- Na4Tl4Al6Si6O24BrF [R3]: DFT-r2SCAN density ρ 3.87 g/cm3, ΔE vs. competing phases 12 meV atom⁻¹, cohesive energy 5.64 eV atom⁻¹
- HgZnSn2P4 [I-4]: DFT-r2SCAN density ρ 5.43 g/cm3, ΔE vs. competing phases 17 meV atom⁻¹, cohesive energy 2.89 eV atom⁻¹
- Ge3Te4 [P-3m1], no spin: r2SCAN+rVV10 density ρ 6.24 g/cm3, cohesive energy 3.21 eV atom⁻¹, DOS at E_F 0.33 per eV per atom
- Sc4S3Cl2 [R-3m]: DFT-r2SCAN density ρ 3.23 g/cm3, ΔE vs. competing phases 10 meV atom⁻¹, cohesive energy 5.23 eV atom⁻¹, DOS at E_F 0.42 per eV per atom
- monoclinic In3S4 [P2_1/m], no spin: DFT-r2SCAN density ρ 4.92 g/cm3, cohesive energy 3.39 eV atom⁻¹, DOS at E_F 0.19 per eV per atom
- rhombohedral FePtO2 [R-3m]: r2SCANh density ρ 10.26 g/cm3, ΔE vs. competing phases 64 meV atom⁻¹
- tetragonal CsCdSb [P4/nmm]: r2SCAN+rVV10 density ρ 5.67 g/cm3, ΔE vs. competing phases -83 meV atom⁻¹, cohesive energy 2.17 eV atom⁻¹, DOS at E_F 0.09 per eV per atom
- cubic LiVRuGe [F-43m]: DFT-r2SCAN density ρ 7.47 g/cm3, ΔE vs. competing phases -5 meV atom⁻¹, cohesive energy 4.53 eV atom⁻¹
- orthorhombic ScMoB4 [Pbam]: DFT-r2SCAN density ρ 5.17 g/cm3, ΔE vs. competing phases 120 meV atom⁻¹, cohesive energy 6.38 eV atom⁻¹
- rhombohedral HgIn2Te4 [R3]: DFT-r2SCAN density ρ 5.74 g/cm3, ΔE vs. competing phases 11 meV atom⁻¹, cohesive energy 2.45 eV atom⁻¹; vs experiment: HgIn2Te4 (phase not stated): density = 6.3 g/cm³
- orthorhombic PbLuMn2Te8 [Amm2]: r2SCAN+rVV10 density ρ 6.66 g/cm3, ΔE vs. competing phases 80 meV atom⁻¹, cohesive energy 3.42 eV atom⁻¹, DOS at E_F 0.24 per eV per atom
- tetragonal TiNbN2 [P4/mmm]: DFT-r2SCAN density ρ 6.90 g/cm3, ΔE vs. competing phases 119 meV atom⁻¹, cohesive energy 6.69 eV atom⁻¹, DOS at E_F 0.44 per eV per atom
- monoclinic Co4SiP3 [Pm]: DFT-r2SCAN density ρ 6.57 g/cm3, cohesive energy 4.73 eV atom⁻¹, DOS at E_F 0.312 per eV per atom
- monoclinic Y9CdTaMo5O32 [P2]: DFT-PBEsol density ρ 5.83 g/cm3, ΔE vs. competing phases 19 meV atom⁻¹
- triclinic Li2Cd3GeTe4S2 [P1]: DFT-r2SCAN density ρ 4.86 g/cm3, ΔE vs. competing phases 58 meV atom⁻¹, cohesive energy 2.79 eV atom⁻¹
- cubic Mg3TiO4 [Pm-3m]: DFT-r2SCAN density ρ 3.96 g/cm3, ΔE vs. competing phases 182 meV atom⁻¹, cohesive energy 5.40 eV atom⁻¹, DOS at E_F 0.15 per eV per atom
- monoclinic ZrTe3 [P2_1/m]: r2SCAN+rVV10 density ρ 6.67 g/cm3, ΔE vs. competing phases -16 meV atom⁻¹, cohesive energy 4.20 eV atom⁻¹, DOS at E_F 0.297 per eV per atom; vs experiment: density = 6970 kg/m³
- tetragonal BeB2O4 [I-4]: DFT-r2SCAN density ρ 3.25 g/cm3, cohesive energy 6.58 eV atom⁻¹
- tetragonal Li4TeO5 [I4/m]: DFT-r2SCAN density ρ 4.27 g/cm3, ΔE vs. competing phases 21 meV atom⁻¹, cohesive energy 4.16 eV atom⁻¹
- monoclinic Cs3Cu5O4 [C2/m]: DFT-PBEsol density ρ 4.41 g/cm3, ΔE vs. competing phases 47 meV atom⁻¹
- Ba4HfBi4 [P-43n]: r2SCAN+rVV10 density ρ 6.70 g/cm3, ΔE vs. competing phases 1 meV atom⁻¹, cohesive energy 3.87 eV atom⁻¹
- tetragonal zircon BiVO4 [I4_1/amd]: r2SCAN+U density ρ 6.26 g/cm3, ΔE vs. competing phases -56 meV atom⁻¹; vs experiment: density = 6.25 g/cm³ (dreyerite, X-ray)
- orthorhombic CuAsTeSe [Pnma]: r2SCAN+rVV10 density ρ 5.90 g/cm3, cohesive energy 3.18 eV atom⁻¹
- tetragonal ScZrN2 [P4/mmm]: DFT-r2SCAN density ρ 5.82 g/cm3, ΔE vs. competing phases 22 meV atom⁻¹, cohesive energy 6.90 eV atom⁻¹, DOS at E_F 0.21 per eV per atom
- monoclinic Rb11Bi5O12 [Cm]: r2SCAN+rVV10 density ρ 5.41 g/cm3, ΔE vs. competing phases 46 meV atom⁻¹, cohesive energy 3.44 eV atom⁻¹
- cubic Zn2W3O8 [P2_13]: r2SCAN+U density ρ 8.81 g/cm3, ΔE vs. competing phases 117 meV atom⁻¹
- trigonal Li5MgHf18N24 [P-3m1]: DFT-PBEsol density ρ 11.42 g/cm3, ΔE vs. competing phases 16 meV atom⁻¹, DOS at E_F 0.13 per eV per atom
- orthorhombic Os2IrB6 [Pmmn]: DFT-r2SCAN density ρ 12.73 g/cm3, ΔE vs. competing phases 36 meV atom⁻¹, cohesive energy 6.90 eV atom⁻¹, DOS at E_F 0.30 per eV per atom
- tetragonal LiCuSb [P4/nmm]: DFT-r2SCAN density ρ 5.90 g/cm3, ΔE vs. competing phases 9 meV atom⁻¹, DOS at E_F 0.32 per eV per atom
- orthorhombic KSnF3 [Pnma]: DFT-r2SCAN density ρ 3.74 g/cm3, ΔE vs. competing phases 48 meV atom⁻¹, cohesive energy 4.01 eV atom⁻¹
- orthorhombic Ta2Nb4PtAl [Pmmm]: DFT-r2SCAN density ρ 11.47 g/cm3, ΔE vs. competing phases 28 meV atom⁻¹, cohesive energy 6.69 eV atom⁻¹, DOS at E_F 1.32 per eV per atom
- CeSn7O16 [P-421m], no spin: DFT-HSE06 density ρ 6.84 g/cm3